Computed values

Crystal & Functional & Energy change from the start [eV] \\
\hline
Si: the Si(001) surface with 1 B, 2 Cl and 3 Si added, structure f8761a & DFT (r2SCAN) & -0.28 \\